formula & system & method & lowest Wiberg bond order from Sn to the ligand's sulfuryl O & highest Wiberg bond order from Sn to the ligand's sulfuryl O & Sn–OH Wiberg bond index & minimum Sn–water Wiberg bond order & greatest Sn–O$_{w}$ Wiberg index among the water ligands \\
\hline
aqueous-phase [Sn(HSO$_{4}$)(SO$_{4}$)(OH)(H$_{2}$O)$_{3}$] & octahedral, singlet, ligand bound by 2 sulfuryl O, protonated at sulfuryl O; ligand, in any protonation state: sulfate & ωB97M-V/SMD//B3LYP-D4 with no outer waters & 0.44 & 0.51 & 0.71 & 0.36 & 0.40 \\